First-principles data

r²SCAN on HSE06 geometries gives an Al-on-Sn substitution in cassiterite (SnO2) (charge +1, spin 1, about C1 symmetry, nucleus: Sn with 6 O at 2.06 to 2.09 Å, 3.68 Å from the atom with the most spin) (remark: the isotropic part lacks core polarization) an a_iso(¹¹⁹Sn) of 26.8 MHz and an A_dip(¹¹⁹Sn) (A∥ = A_iso + 2A_dip) of -0.25 MHz.